reaction Ru(acac)2(CO)2* → Ru(acac)(CO)2* + acac* on Al-terminated RuAl(100) precovered with 1.9 CH3CH(CH2)CH3 per nm², 1.61 nm² cell, acac: acetylacetonate by harmonic transition-state theory on rev-vdW-DF2 (remark: this method missed its lab check on clean surfaces' barriers; any barrier to entering the layer is left out; may be too fast, as any rise to the separated fragments isn't counted) → base-10 logarithm of the reaction probability per incident gas molecule at 300 °C, if not blocked by the layer 0.0
NbSi2 (0001) surface (P6222), C40 phase, slab thickness 19.7 Å, relaxed with 1×1 periodicity, interlayer distance at the cut 2.19 Å, Nb and Si exposed on each side, for Si lying 2.19 Å beneath the highest surface atom by r2SCAN (remark: r2SCAN probably overstates the clean faces' magnetism) → outward displacement from the ideal bulk position 0.03 angstrom, magnitude of the lateral shift from the unrelaxed bulk position 0.02 angstrom, q_Bader -0.42 e, nearest Si–Nb separation 2.551 angstrom
one monolayer of Ge2SSe in the SnS structure type, oriented with Ge,S above and Ge,Se below, uniform polarization reversal at fixed lattice by HSE06 on r2SCAN+rVV10 geometries (remark: not checked against measurements; not at this method's own saddle) → energy barrier ΔE for ferroelectric switching 571.13 meV per 4-atom cell
a-Al2O3/SnO(001), O atom (bonded to 1 H at 0.98 Å and 2 Al at 1.78 to 1.94 Å; bonded to the added H; 1.1 Å into the amorphous Al2O3 from the interface) at a regular Sn-Al bond with added H (charge +1; 0.3 Å into the SnO from the interface) in a stack by HSE06 ΔSCF on HSE06+D3(BJ) geometries (remark: atoms' shifts narrowly missed their lab check; one small model of the interface; the passivant doesn't stay bonded at the defect; the named bond stays whole, and another breaks; includes this model's interface dipole) → O 1s XPS peak shift towards higher binding energy from the mean peak position inside defect-free SnO 3.72 eV
CdTe (F-43m), (111) biaxial tension, equal in-plane strains, zero out-of-plane normal stress by r2SCAN (remark: past the first instability in r2SCAN) → mean in-plane true stress σ∥ (biaxial ε = 16%) 6.51 GPa, mean in-plane true stress σ∥ (biaxial ε = 18%) 6.66 GPa, mean in-plane true stress σ∥ (biaxial ε = 20%) 6.71 GPa, mean in-plane true stress σ∥ (biaxial ε = 22%) 6.68 GPa, mean in-plane true stress σ∥ (biaxial ε = 24%) 6.58 GPa, mean in-plane true stress σ∥ (biaxial ε = 26%) 6.44 GPa
F-terminated m-HfO2(-111) (18.3 F nm⁻²), reaction Hf(acac)* + F* + Hacac(g) → Hf(acac)2* + HF(g) at a top Hf atom (originally bonded to 6 F; already out on the surface, 6.3 Å from its lattice site), reconstructed surface, 1.31 nm² cell by rev-vdW-DF2//r2SCAN+rVV10 (remark: not checked against measurements; the surface has many rebuilt forms, and lower ones may exist; the surface is metastable, as it has a lower form) → ligand uptake energy (negative = exothermic) -0.59 eV
the transition state of the gas-phase abstraction RhH(PF3)4 + Cl → Rh(PF3)4 + HCl, doublet path by ωB97X-D3(BJ) → breaking rhodium–hydrogen bond distance 1.64 angstrom, Rh–H Mayer BO (bond being broken) 0.60, forming Cl–H bond length 1.79 angstrom, Mayer bond order of the forming Cl-H bond 0.27
In-Zn-O in the amorphous phase (In:Zn at. ratio 1:2), O atom (bonded to 2 In and 2 Zn; 2.90 Å from the defect) at an O vacancy with one H 3.9 Å away (charge -1; as H on metal; the missing O was bonded to 1 In and 3 Zn; the metals nearest to the vacant site are In at 1.7 Å, Zn at 1.8 Å, In at 2.4 Å, In at 2.5 Å and Zn at 3.2 Å) by r2SCAN (remark: not checked against measurements; a learned potential made the glass; it may ionize in a larger cell; metals trap two of the electrons, and in HSE06 such forms are almost never as stable as charge +1; includes a lasting rearrangement of the glass; without the cell's charged background, about 0.2 eV higher per unit of positive charge; with the core hole its sign may differ) → O 1s BE shift (initial state only) vs. mean O BE of the defect-free film 0.37 eV, O 1s binding energy shift in the initial-state approximation, relative to the same atom without the defect 0.28 eV
Si_Ga near the a-Al2O3/a-InGaZnO4 interface, 0.3 Å into the amorphous InGaZnO4 from interface 2, at a site bonded to 5 O, Fermi level at the VBM of amorphous InGaZnO4, against Si and α-Ga by HISS (remark: one site in one model; not converged with the cell's size; an unsure charge correction; a hybrid's energy for a metal is a doubtful reference; not checked against measurements) → defect formation energy in charge state +3 -8.81 eV
the reaction CO2* → CO* + O* on Si-terminated Mo3Si(110) precovered with 17.0 O per nm², 1.35 nm² cell by harmonic transition-state theory on optB88-vdW//rev-vdW-DF2 (remark: the same calculation in rev-vdW-DF2 missed its lab check on clean surfaces' barriers; the surface itself rearranges; the layer rearranges into a lower form than its reference; an adsorbed state may be short-lived; the layer has a lower arrangement that the search missed; counts from the reactant's rearranged layer; the top may be too high, as its layer is in a higher form than the reactant's; the search may have missed a lower arrangement of the layer; may include a further rebuilding of the surface) → lg(k_fwd/s⁻¹) at 200 °C -4.3, lg(k_fwd/s⁻¹) at 300 °C -1.3, lg(k_fwd/s⁻¹) at 400 °C 0.7
wurtzite AlN, interstitial H next to a Ti-for-Al substitution, total spin moment of 0 μB in the 0 charge state and 1 μB in the -1 charge state by HSE06 → generalized coordinate change ΔQ, charge states 0/-1 0.87 amu^½ Å, peak atomic displacement for the 0/-1 charge-state pair 0.09 angstrom
excess Ir atom in non-crystalline TiO2, EF = E_CBM − Eg/2 by DD-PBE0 on r2SCAN geometries (remark: not checked against measurements; a learned potential made the glass) → thermodynamically stable charge state 3 e
bixbyite In2O3, Ga-for-In substitution next to a C-for-O substitution, charge +3, spin 1/2, on the In site with 6 O at a mean 2.19 Å, about C1 symmetry, nucleus: In with 5 O at 2.09 to 2.20 Å, with the most spin by PBEsol on HSE06 geometries (remark: probably depends on the cell's size) → NQCC of ¹¹⁵In 197 MHz, Voronoi spin population of the atom 0.045 electrons
4H-SiC (P63mc), P-for-C substitution next to a Mg-for-Si substitution, on the quasi-cubic site of C and the quasi-cubic site of Si, net spin 2 μB at charge +1 and 1 μB at charge 0 by HISS (remark: the spin is unsure; such values missed their lab check) → photoluminescence linewidth at 0 K for recombination of a conduction-band electron with the defect in charge state +1 0.43 eV
N_Si + H near the Si4O5N2/Si(001) interface, d_int = 7.3 Å (in Si, from interface #1) by TASK (remark: one site in one model; one charge is only metastable; the same calculation in HSE06 missed its lab check) → Fermi energy relative to the Si VBM at which charge states +2 and +1 are equally stable -0.60 eV
ZB GaAs, Si-for-As substitution next to a N-for-As substitution, charge -1, Cs symmetry, local vibrational mode: the 2nd highest of 6 by HSE06 at r2SCAN's lattice → harmonic frequency calculated in the 64-atom host supercell with one k-point 456 1/cm
N2H4* → NH2NH* + H* on Ir(111) precovered with 7.8 Cl/nm², slab area 1.03 × 10⁻¹⁴ cm² per cell by r2SCAN+rVV10//rev-vdW-DF2 (remark: the same calculation in rev-vdW-DF2 missed its lab check on clean surfaces' barriers; the barrier may be too high, as the path starts above the reactants' lowest state; the layer rearranges into a higher form than its reference, and a lower one may exist; the search may have missed a lower arrangement of the layer) → reverse barrier height, Eb,rev, from products at infinite separation on the surface 0.88 eV, change in apparent activation energy relative to the clean surface, both measured from the gas phase 0.60 eV
the reaction CH3OH* → CH2OH* + H* on Ru(10-15) precovered with 1.2 dmbd per nm², 1.69 nm² cell, dmbd: 2,3-dimethylbutadiene by RPBE//rev-vdW-DF2 (remark: the clean surface's cell may differ in width) → change in apparent activation energy relative to the clean surface, both measured from the gas phase 0.08 eV
bare Pt(111) surface, surface Pt atom (bonded to 9 Pt, and to N of the adsorbate; 0.2 Å above the adsorbate-free surface's top heavy atom; one of 2 alike) beside the adsorbed product of the step SiMe3* → SiMe2* + Me* (earlier: SiMe3(NMe2) dissociates at its bond to NMe2), surface coverage 0.94 nm⁻² by r2SCAN ΔSCF on r2SCAN+rVV10 geometries (remark: its lab check passed, but had no case like this; the program warned about the relaxation's electronic state; the product may have lower forms) → Pt 4f7/2 binding energy (referenced to the Fermi level, calibrated to one measured line) 71.36 eV, EB(Pt 4f7/2) − EB(substrate Pt 4f7/2) 0.29 eV, Pt 4f7/2 XPS shift due to initial-state effects, measured from the substrate's own peak 0.09 eV, final-state (screening) contribution to the Pt 4f7/2 binding energy shift from the substrate line 0.20 eV
gadolinium-doped HfO2 in the polar Pca2_1 phase, Gd on 6.25% of cation sites with compensating V_O on 1.56% of O sites, ε = -2% (biaxial), (111) film, Hf30Gd2O63 SQS supercell, uniform P reversal along the tetragonal-mediated path by PBEsol (remark: the same calculation in r2SCAN+rVV10 missed its lab check; real films switch at far lower fields) → Ec,int from the path's maximum slope, forward direction 7.4 MV/cm, intrinsic coercive field from max. dE/dP along the path, backward switching 9.5 MV/cm
OH- and H-passivated Ge(100)-2×1 (one of each per dimer, OH lining one side of the row and H the other), Ta atom (in C8H24N4Ta; bonded to 4 N, and to O of the surface) of the adsorbed product of the step O-H* + Ta(NMe2)5 → O-Ta(NMe2)4* + HNMe2, surface coverage 0.78 nm⁻² by HSE06 ΔSCF on r2SCAN+rVV10 geometries (remark: not checked against measurements; the product may have lower forms; less sure for a transition metal in a compound) → Ta 4f7/2 CLS relative to Ta with 5 N neighbors in gaseous Ta(N(CH3)2)5 -0.19 eV
CuAl2 (I4/mcm), freestanding 0.99 nm thick membrane with (110) surface orientation, made, [001] transport at 300 K, 9-atomic-layer slab with two Al-terminated surfaces, each cleaved 1.35 Å above the underlying Al layer, top side carrying an ordered Cl adlayer of 4.9 × 10¹⁴ atoms/cm² by RPBE on rescaled r2SCAN geometries (remark: not checked against measurements) → ballistic conductance per width G/W at -0.2 eV relative to the Fermi level 7.09 G₀/nm, ballistic conductance per width G/W at -0.1 eV relative to the Fermi level 7.51 G₀/nm, ballistic conductance per width G/W at +0.1 eV relative to the Fermi level 5.82 G₀/nm, ballistic conductance per width G/W at +0.2 eV relative to the Fermi level 5.82 G₀/nm
alpha-Al2O3 (R-3c), Ge on Al's site next to a vacancy of O, net spin 1 μB at charge 0 and 0 μB at charge -1 by HSE06 → transition level ε(0/-1) measured from the VBM 5.99 eV, transition level ε(0/-1) measured down from the CBM 2.12 eV
clean aluminum (111) surface, ordered monolayer of the alcohol C8H18O (R-OH → RO* + ½ H2, R = octyl), surface density 4.84 molecules per nm², 1 in each cell by optB88-vdW on rev-vdW-DF2 geometries (remark: not checked against measurements; noisy by about 0.05 eV) → surface work function prior to functionalisation 4.26 eV
H-terminated Si(110) (apart from the reaction site), band of the Ge-H stretch of GeH bonded to Ge and two Si (one mode per cell) at the reacting site after the step SiH3CH3(g) → SiH2CH3* + H* (at two bonded surface atoms (bare Ge and bare Ge)), computational cell 1.3 nm² in area by PBEsol (remark: the product may have lower forms) → harmonic normal-mode frequency 1990 1/cm
hydroxylated anatase TiO2(001) surface (4.7 terminal OH/nm²), surface Ti atom (bonded to 6 O; 1.5 Å below the adsorbate-free surface's top heavy atom) beside intact adsorbed Hf(OMe)4, surface coverage 0.78 nm⁻² by PBEsol ΔSCF on r2SCAN+rVV10 geometries (remark: its lab check passed, but had no case like this; the real surface's full reconstruction is left out; less sure for a transition metal in a compound) → EB(Ti 2p3/2) − EB(substrate Ti 2p3/2) -0.03 eV
C (Fd-3m), Be on C's site next to Mg on C's site, charge +1, spin 1/2, about Cs symmetry, nucleus: C with 4 C at 1.53 to 1.54 Å, 2.38 Å from the atom with the most spin, mean of 2 alike by HSE06 → smallest-magnitude principal value of the ¹³C hyperfine tensor 17.2 MHz, middle principal component of the carbon-13 HFC tensor (ordered by magnitude) 17.4 MHz, ¹³C hyperfine tensor eigenvalue with the largest absolute value 32.8 MHz, core spin-polarisation contribution to the ¹³C Fermi contact term -5.11 MHz
bare Pd(111) surface, C atom (bonded to H, 2 C and Ru; C-C 1.44 to 1.48 Å, C-Ru 2.14 Å; one of 2 alike) of intact adsorbed Ru(EtCp)2, surface coverage 0.95 nm⁻² by r2SCAN ΔSCF on r2SCAN+rVV10 geometries (remark: its lab check passed, but had no case like this; partly dissociated, with a bond stretched by over 18%) → C 1s binding energy (referenced to the Fermi level, calibrated to one measured line) 283.91 eV
gas-phase ion-pair formation e⁻ + Ru(vtms)(CO)4 → Ru(CO)4⁻ + SiMe3(vinyl)⁺ + e⁻, vtms: vinyltrimethylsilane by r2SCAN-D4//ωB97X-D3(BJ) (remark: not checked against measurements) → thermochemical onset at 0 K 7.94 eV
Ga2O3 in the amorphous state, O atom (bonded to 3 Ga; 3.83 Å from the defect) at an O vacancy holding two H (charge +2; as one H on metal and a hydroxyl; the missing O was bonded to 3 Ga; nearest metals Ga at 1.8 Å, Ga at 1.9 Å, Ga at 2.3 Å, Ga at 3.0 Å and Ga at 3.7 Å) by LAK on r2SCAN geometries (remark: such values missed their lab check; a learned potential made the glass) → NQCC C_Q for ¹⁷O 5.18 MHz
Ga-Zn-O in the amorphous phase (Ga:Zn at. ratio 1:2), Zn atom (bonded to 4 O; 2.39 Å from the defect) (the lower in coupling of 2 such) at interstitial H (charge -1; as a hydroxyl; nearest metals Zn at 2.4 Å, Zn at 2.4 Å, Zn at 2.4 Å, Zn at 2.7 Å and Ga at 2.9 Å) by HSE06 on r2SCAN geometries (remark: such values missed their lab check; a learned potential made the glass; it may ionize in a larger cell; metals trap two of the electrons, and in HSE06 such forms are almost never as stable as charge +1; includes a lasting rearrangement of the glass; the sign means little, as η is near 1) → zinc-67 quadrupolar coupling C_Q -27.1 MHz
insertion channel of the gas-phase GeH2 + SiH(CH3)3 reaction leading to CH3GeH2SiH(CH3)CH3 by PBE0-D3(BJ)//ωB97X-D3(BJ) → enthalpy change of the reaction at 298 K -168.4 kJ/mol